Computed values

We ran r²SCAN on LaCuGa5 (space group P4/mmm) and found that its Re(ε) at 633 nm is -17 and its imaginary permittivity ε″ at 633 nm is 30. We ran r²SCAN on Sr2Rh4GaSb3 (space group P-4m2) and found that its Re(ε) at 633 nm is -3.3 and its imaginary permittivity ε″ at 633 nm is 12. We ran r²SCAN on Mg5PdAg4 (space group P4/mmm) and found that its Re(ε) at 633 nm is -13 and its imaginary permittivity ε″ at 633 nm is 11. We ran r2SCAN+rVV10 on MgInTe2 (space group R-3m) and found that its Re(ε) at 633 nm is 13 and its imaginary permittivity ε″ at 633 nm is 16. When Mg5Rh4Pt (space group P4/mmm) is calculated with r²SCAN, the Re(ε) at 633 nm is -8.0 and the imaginary permittivity ε″ at 633 nm is 13. We ran r²SCAN on LaMgGaGe2 (space group P3m1) and found that its Re(ε) at 633 nm is 10 and its imaginary permittivity ε″ at 633 nm is 19. When Ti5Rh4Zn (space group P4/mmm) is calculated with r²SCAN, the Re(ε) at 633 nm is -0.28 and the imaginary permittivity ε″ at 633 nm is 15. We ran r²SCAN on LaPdZnGe2 (space group I-4m2) and found that its Re(ε) at 633 nm is 2.3 and its imaginary permittivity ε″ at 633 nm is 17.